First-principles data

According to r2SCAN+U, Mn2O3 (manganese(III) oxide) [Pbcn, orthorhombic] has a net magnetization of 0.00 μ_B/atom.